InAl3As3Sb (Amm2), neutral In-on-Sb antisite, 32-atom cell by DFT-r2SCAN -> average outward breathing displacement of the defect's nearest neighbours 0.029 Å, max. displacement of host atoms 0.214 Å
Al3 As1 Ga3 N5 (P3m1, #156), neutral missing Ga atom (site 2 of 3), supercell of 48 atoms by DFT-r2SCAN -> average outward breathing displacement of the defect's nearest neighbours 0.239 Å, max. displacement of host atoms 0.668 Å
Al1 Ba2 Ga1 (R3m, #160), neutral antisite Ga on the Al sublattice, supercell of 28 atoms by DFT-r2SCAN -> average outward breathing displacement of the defect's nearest neighbours -0.002 Å, max. displacement of host atoms 0.035 Å
Au4AgCu2 (Pbam), neutral Cu-on-Au antisite (11-fold site), 28-atom cell by DFT-r2SCAN -> average outward breathing displacement of the defect's nearest neighbours -0.058 Å, max. displacement of host atoms 0.179 Å
Hf3 S2 Se1 Te3 (Cm, #8), neutral antisite Te on the S sublattice (site 2 of 2), supercell of 27 atoms by r²SCAN+D3(BJ) -> average outward breathing displacement of the defect's nearest neighbours 0.063 Å, max. displacement of host atoms 0.076 Å
Mo4 S7 Te1 (P3m1, #156), neutral missing S atom (site 6 of 7), supercell of 36 atoms by r²SCAN+D3(BJ) -> average outward breathing displacement of the defect's nearest neighbours 0.000 Å, max. displacement of host atoms 0.105 Å
Fe4 Ni5 Pd1 (Pmmm, #47), neutral missing Fe atom (next to 3 Fe, 8 Ni and 1 Pd), supercell of 40 atoms by DFT-r2SCAN -> average outward breathing displacement of the defect's nearest neighbours -0.043 Å, max. displacement of host atoms 0.237 Å
Ag1 Ga4 La2 Zn3 (P-4m2, #115), neutral missing Zn atom (5-fold site), supercell of 30 atoms by DFT-r2SCAN -> average outward breathing displacement of the defect's nearest neighbours -0.199 Å, max. displacement of host atoms 0.236 Å
Eu1 Sn2 Zn2 (P4/nmm, #129), neutral antisite Eu on the Zn sublattice (5-fold site), supercell of 30 atoms by DFT-PBEsol -> average outward breathing displacement of the defect's nearest neighbours 0.269 Å, max. displacement of host atoms 0.533 Å
Sc2Se3 (C2/c), neutral Sc vacancy (site 1 of 2), 30-atom cell by DFT-r2SCAN -> average outward breathing displacement of the defect's nearest neighbours 0.029 Å, max. displacement of host atoms 0.115 Å
FrLiHgS2 (I-4m2), neutral Li vacancy, 25-atom cell by DFT-r2SCAN -> average outward breathing displacement of the defect's nearest neighbours 0.195 Å, max. displacement of host atoms 0.212 Å
GeSi15 (Pmm2), neutral Si vacancy (site 4 of 11), 32-atom cell by DFT-PBEsol -> average outward breathing displacement of the defect's nearest neighbours -0.196 Å, max. displacement of host atoms 0.405 Å
Cd5 Hg1 S3 Se3 (P3m1, #156), neutral antisite Cd on the Hg sublattice, supercell of 48 atoms by DFT-HSE06 -> average outward breathing displacement of the defect's nearest neighbours -0.012 Å, max. displacement of host atoms 0.013 Å
Al1 Co2 Ni1 (I-4m2, #119), neutral antisite Ni on the Co sublattice (site 2 of 2), supercell of 32 atoms by DFT-PBEsol -> average outward breathing displacement of the defect's nearest neighbours 0.001 Å, max. displacement of host atoms 0.020 Å
B2 Nb1 O6 Sr1 (R-3, #148), neutral missing O atom, supercell of 30 atoms by DFT-r2SCAN -> average outward breathing displacement of the defect's nearest neighbours -0.412 Å, max. displacement of host atoms 0.504 Å
Li2 Pd1 Sb1 (F-43m, #216), neutral missing Li atom (next to 4 Li and 4 Pd), supercell of 32 atoms by DFT-r2SCAN -> average outward breathing displacement of the defect's nearest neighbours -0.129 Å
Al2 As1 Ga2 P3 (P1, #1), neutral antisite As on the P sublattice (site 5 of 6), supercell of 32 atoms by DFT-r2SCAN -> average outward breathing displacement of the defect's nearest neighbours 0.060 Å, max. displacement of host atoms 0.067 Å
Bi3 Ca2 Zn2 (P-1, #2), neutral missing Bi atom (next to 3 Ca and 4 Zn), supercell of 28 atoms by DFT-r2SCAN -> average outward breathing displacement of the defect's nearest neighbours -0.454 Å, max. displacement of host atoms 2.300 Å
ScCu4Al (F-43m), neutral Sc-on-Cu antisite, 24-atom cell by DFT-r2SCAN -> average outward breathing displacement of the defect's nearest neighbours 0.063 Å, max. displacement of host atoms 0.098 Å
B2 Cu1 O6 Sn1 (P-1, #2), neutral missing O atom (site 2 of 3), supercell of 30 atoms by DFT-r2SCAN -> average outward breathing displacement of the defect's nearest neighbours 0.452 Å, max. displacement of host atoms 0.463 Å
MgZnO2 (P-421m), neutral O vacancy (next to 3 Mg and 1 Zn), 32-atom cell by DFT-HSE06 -> average outward breathing displacement of the defect's nearest neighbours -0.030 Å, max. displacement of host atoms 0.248 Å
Al3 Ru1 Ti2 (P63/mmc, #194), neutral missing Ti atom, supercell of 36 atoms by DFT-r2SCAN -> average outward breathing displacement of the defect's nearest neighbours 0.054 Å, max. displacement of host atoms 0.303 Å
Pd2 Pt3 Zn4 (P-3m1, #164), neutral missing Zn atom (next to 3 Pd, 4 Pt and 1 Zn), supercell of 36 atoms by DFT-r2SCAN -> average outward breathing displacement of the defect's nearest neighbours -0.190 Å, max. displacement of host atoms 1.289 Å
Cd2 Hg4 Se3 Te3 (Cm, #8), neutral missing Hg atom (next to 1 Se and 3 Te), supercell of 36 atoms by DFT-r2SCAN -> average outward breathing displacement of the defect's nearest neighbours -0.308 Å, max. displacement of host atoms 0.336 Å